Calculated properties

1. a-SiO₂ (4.1 OH/nm²), H2O adsorbed on a full inhibitor layer of acetic acid (bound by AcOH + OH* → C2H3O2* + H2O; 3.4 per nm²), A = 1.45 nm² per cell: optB88-vdW//r²SCAN+rVV10 (remark: r2SCAN+rVV10 missed its lab check on layers' densities and losses; one patch of a glass that a learned potential made; the slab has a lower form) adsorption energy for molecular (undissociated) adsorption, negative if favourable -0.61 eV